DFT results

r²SCAN+rVV10 gives the reaction NH2N(CH3)2(g) → NH2* + N(CH3)2* (dissociative adsorption; NH2 goes to the In atom and N(CH3)2 to the N atom) at two bonded surface atoms (bare In and bare N) on clean InN(10-10) (1.61 nm² cell) (remark: a carrier lies partly on the slab's underside) a d(N–In) at the TS (bond formed) of 2.33 Å, a TS distance between the two N atoms that become bonded of 1.38 Å, a TS bond length of the N–N bond that is cleaved of 1.69 Å and a lower bound on the imaginary frequency of the transition state of 522 cm⁻¹.